Simulation summary

TiTcPtAl [F-43m], neutral Ti-on-Pt antisite, 32-atom cell, from the pure elements by DFT (r2SCAN) -> formation energy 2.23 eV